Within GGA-PBE, K3SbTe4 in R3c (-0.8% uniaxial deformation along [11-20]) is found to have a c of 14.84 Å, a volumetric mass density of 3.830 g/cm³, an average nearest-neighbor distance of 3.052 Å, a shortest center-to-vertex distance in the Te coordination polyhedron of 2.765 Å, a maximum first-shell Te–neighbour separation r_max of 2.773 Å and a mean lateral strain ε_lat of 0.332 %.

AuLaO2 in R-3m (P = 10 GPa) was studied in GW (G0W0 from PBE), where its calculated E_g (direct) equals 3.211 eV.

GaCuO2 in P3m1 (P = 6 GPa) was studied in PBE+D3, where its mean magnitude of the group velocity on the Fermi surface equals 1.054 10⁵ m/s.

Within GGA-PBE, AlY2Si2 in Immm is found to have a calculated E_gap of 0.00 eV.

Within SevenNet-l3i5 (machine-learned potential), AlInNa2 in F-43m is found to have a formation energy from the elements of -0.03 eV/atom.

Within MACE-MPA-0 (machine-learned potential), AgHf2 in I4/mmm (remark: without LO-TO splitting) is found to have a highest phonon wavenumber at q = 0 (without LO–TO splitting) of 147 cm-1.

Within GGA-PBEsol, VHfCSi in R3m (P = 5 GPa) is found to have a total magnetic moment per atom of 0.09 Bohr magnetons per atom.

Within LAK, TaSiC2 in P3m1 (P = 3 GPa) is found to have a calculated E_gap of 0.00 eV.

Ga3AlB2N6 in P-6m2 was studied in HSE, where its calculated E_gap equals 2.78 eV.

Within GGA-PBEsol, Ga2CdO4 in I-4 is found to have a volumetric mass density of 5.244 g/cm³, an average nearest-neighbor distance of 1.895 Å, a unit cell dimension a of 4.909 Å, a c of 8.300 Å and a ⟨d_NN⟩ (O site, 3-fold coordination) of 1.964 Å. Experiment gives Ga2CdO4 (spinel, Fd-3m) a density of 6.62 g/cm³ (X-ray density).

Within GFN1-xTB (tight binding), GeSi5N8 in R-3m ((0001) in-plane biaxial strain of -0.75%) is found to have an energy relative to the unstrained structure of 1.748 meV atom⁻¹ and a mean biaxial stress (tension positive) of -4.143 GPa.

LuGaO3 in R-3 was studied in GGA-PBEsol, where its bulk elastic modulus equals 184 GPa.

Within GGA-PBE, NiCoMo2P2 in P-62m (P = 6 GPa) is found to have a unit cell dimension a of 5.767 Å, a c of 7.494 Å, a volumetric mass density of 8.572 g/cm³, an average nearest-neighbor distance of 2.271 Å, a shortest center-to-vertex distance in the Ni coordination polyhedron of 2.200 Å and a maximum first-shell Ni–neighbour separation r_max of 2.800 Å.

Within SevenNet-0 (machine-learned potential), Cd3Al2SiO8 in Cm is found to have a softest optical mode frequency at q = 0 (negative if unstable) of -260.8 cm-1.

Within PBE+U, Mn2K3F9 in P1 is found to have a formation energy from the elements of -2.94 eV/atom.

SnPtTe4 in P2/m (+2% uniaxial strain along [010], other dimensions held) was studied in PBE+D3(BJ), where its mean density of states in a window of roughly ±0.2 eV centred on E_F equals 0.373 states/eV per atom, its energy relative to the unstrained structure equals 3.982 meV atom⁻¹ and its uniaxial stress (tension positive) equals 2.324 GPa.